DFT results

| crystal | space group | case | functional | remark | result | expt. |
|---|---|---|---|---|---|---|
| BaAgBi | P4/nmm | (100) slab, t_film = 7.5 Å | HISS+SOC | - | ionization energy 3.5 eV | - |
| RaHfO3 | Pm-3m | K substituting for Ra, 1 in 8 | PET-MAD-S 1.6 (machine-learned potential) | - | substitution energy 0.4 eV | - |
| Ba8Pd4TeS3 | C2/m | - | HSE | - | volume 35 Å³ per atom | - |
| KMnVF6 | P312 | (11-20) slab, t_film = 10.9 Å | HSE | - | magnetic moment 0.8 μB per atom | - |
| SiAsS | P-1 | freestanding sheet, number of layers: 2 | r2SCAN+D3(BJ) | - | electron affinity 3.8 eV | - |
| Sr2CaAl9 | R-3m | Ba_Sr defect, sublattice concentration 1/8 | TM | - | density of states within about 0.4 eV of the Fermi level 0.408 states/eV per atom | - |
| K2H2VOF5 | C2/c | - | PBEsol+U | - | largest spin moment on one atom 1.897 μB | - |
| VNb2TaO8 | Imm2 | (010) slab, t_film = 6.8 Å | HSE | not the ground state; doubtful | calculated band gap 0.8 eV | - |
| Ti3Ta | Imm2 | (100) surface, 4.2 Å film | GGA-PBEsol | - | surface energy 2.2 J/m² | - |
| Ti3SiO8 | Immm | - | r²SCAN | - | mean distance from Si to its 6 nearest neighbours 1.811 Å | - |
| Ga2O3 | P63/mmc | neutral O vacancy (4-fold site), 40-atom cell | HSE | - | calculated widest gap near the Fermi level 2.514 eV; calculated gap between filled and empty levels 2.514 eV | undoped Ga2O3 (C2/m): band gap 4.9 eV (direct) |
| TaAs | I41md | Cd substituting for Ta, 1 in 18 | MS0 | doubtful: it includes the strain energy of another functional's geometry | substitution energy 3.4 eV | - |
| Ca2Ta2O7 | Fd-3m | Pt substituting for Ca, 1 in 8 | HSE12s | - | calculated gap between filled and empty levels 2.304 eV; net spin moment of the cell 2 μB; largest spin moment on one atom 1.498 μB | - |
| WNi2 | Immm | (110) surface, 10.6 Å film | GGA-PBEsol | - | work function 5.1 eV | - |
| Na3TeH | Pm-3m | V_Te⁰ defect, 40-atom supercell, referenced to the pure elements | GGA-PBEsol | - | formation energy 3.9 eV | - |
| MnFe2CoNi2 | P4mm | (110) slab, t_film = 5.2 Å | HSEsol | - | density of states within about 0.2 eV of the Fermi level 0.264 states/eV per atom; largest spin moment on one atom 4.171 μB | - |
| Ba2Bi2O7 | Imma | Rb_Ba defect (site 2 of 2), sublattice concentration 1/8 | r²SCAN | - | lattice constant a 7.993 Å; lattice constant b 11.09 Å; lattice constant c 8.192 Å; mean distance from the doped site to its 8 nearest neighbours 2.945 Å; change in volume per atom 0.418 % | - |
| Ca2IrRhAl | Imm2 | - | HSE | - | volume 20 Å³ per atom | - |
| Heusler HfNi2Ga | - | (110) slab, t_film = 8.5 Å | SevenNet-l3i5 (machine-learned potential) | - | surface energy 1.3 J/m² | - |
| Ba2Cu3O5 | C2/m | Cr substituting for Cu (4-fold site), 1 in 15 | r²SCAN | - | lattice constant a 5.496 Å; lattice constant b 18.42 Å; lattice constant c 3.789 Å; mean distance from the doped site to its 4 nearest neighbours 1.897 Å; change in volume per atom 0.707 % | - |
| SrZn2F6 | C2/m | V_Zn⁰ defect, 36-atom supercell, referenced to the pure elements | r²SCAN | - | formation energy 8.2 eV | - |
| Hf2Si | I4/mcm | Au substituting for Si, 1 in 8 | r²SCAN | - | density of states within about 0.4 eV of the Fermi level 0.570 states/eV per atom | - |
| NbRu3Ge2 | P4/mmm | (101) surface, 11.4 Å film | r2SCAN+SOC | - | calculated band gap 0.0 eV | - |
| Cs2SiH2F4 | C2/m | - | GGA-PBEsol | without LO-TO splitting | highest zone-center phonon 1915 cm⁻¹ | - |
| CdZn3S3Se | P3m1 | V_Zn⁰ defect (next to 1 S and 3 Se), 32-atom supercell, referenced to the pure elements | GGA-PBEsol | - | formation energy 3.4 eV | - |
| Hf5TaRu6 | Immm | Hf_Ru⁰ defect (next to 6 Hf, 6 Ru and 2 Ta), 24 atoms per supercell | HSE | - | density of states within about 0.4 eV of the Fermi level 0.349 states/eV per atom | - |
| TaNbW2 | P4/mmm | (110) slab, t_film = 4.5 Å | PET-OMAD-S (machine-learned potential) | - | surface energy 2.9 J/m² | - |
| Ti2Te3 | C2/m | - | GGA-PBEsol | - | volume 23 Å³ per atom | - |
| Mg6Pt2Ag | P-3m1 | (10-10) slab, t_film = 8.0 Å | GGA-PBEsol | doubtful | density of states within about 0.2 eV of the Fermi level 0.378 states/eV per atom | - |
| Cr2MoVN4 | P-6m2 | Al_Cr defect, with 12.5% aluminum | GGA-PBEsol | - | density of states within about 0.4 eV of the Fermi level 0.477 states/eV per atom; spin polarisation near the Fermi level -1.94 %; net spin moment of the cell 1.433 μB; largest spin moment on one atom 0.369 μB | - |
| Yb7Au3 | P63mc | neutral Yb interstitial, 40-atom cell | r²SCAN | doubtful: the average over energy may be far from the value at the Fermi level itself, and can even change the other way | density of states within about 0.4 eV of the Fermi level 5.723 states/eV per atom | - |
| CaPtAl | - | (100) film, about 7 Å thick, with Sn for the outermost Al | GGA-PBEsol | - | density of states within about 0.2 eV of the Fermi level 0.470 states/eV per atom | - |